Computed values

compound	space group	method	result
P4/mmm MnPt(101) on P212121 BaSiO3(001)	-	r2SCAN+rVV10	minimum distance across the interface d_min 2.22 Å; interface dipole Δ 3.73 eV
Pr3NiTe	Cmcm	r2SCAN meta-GGA	formation energy from the elements -0.65 eV per atom